Calculated properties

According to r2SCAN ΔSCF on r2SCAN+rVV10 geometries, a surface Mo atom (bonded to 10 Mo, and to S of the adsorbate; 0.1 Å above the adsorbate-free surface's top heavy atom; one of 2 alike) beside intact adsorbed MeSH on bare (110)-oriented molybdenum surface (at a coverage of 0.89/nm²) (remark: its lab check passed, but had no case like this; at best metastable, as a reacted form is lower) has a BE(Mo 3d5/2) relative to the Fermi edge with single-line experimental calibration of 227.73 eV, a Mo 3d5/2 binding energy shift relative to the substrate peak of -0.17 eV, an initial-state part of BE(Mo 3d5/2) − BE(substrate Mo 3d5/2) of -0.06 eV and a Mo 3d5/2 core-level shift from the substrate line (final-state part only) of -0.11 eV.